Simulation summary

amorphous SiO$_2$ surface at a coverage of 4.1 OH per nm², C atom (in a molecule with no bond to the surface; bonded to 3 H and C) of intact adsorbed BuNH2, adsorbed at a surface density of 0.69 × 10¹⁴ per cm² / PBEsol ΔSCF on r2SCAN+rVV10 geometries (remark: its lab check passed, but had no case like this; one small patch, and a learned potential made the glass; the surface is metastable, as it has a lower form) / E$_B$(C 1s) (adsorbate-free surface E$_{vac}$ = 0, calibrated to one experimental line) 289.44 eV